Computed values

Within hybrid DFT (HSE06), a Ga DB backed by three As atoms near the In$_{0.5}$Ga$_{0.5}$As(110)/Al$_{2}$O$_{3}$ interface (1.1 Å deep in In$_{0.5}$Ga$_{0.5}$As, from interface 1 at its top (110) face bordering Al$_{2}$O$_{3}$) (remark: one site in one model; a charge may be bound only by the small cell; this method failed its lab check on Si and SiC) is found to have an effective correlation energy U (charge 0) of -0.19 eV.
Within DFT (r2SCAN), vacancy-assisted Mo migration in CoSi$_{2}$ [Fm$\bar{3}$m] (substituting for Co, as a complex with a vacant Co site) (remark: this method missed its lab check; a structure wasn't relaxed in its final electronic state; an upper bound) is found to have an activation energy of diffusion at a fixed vacancy concentration of 1.59 eV.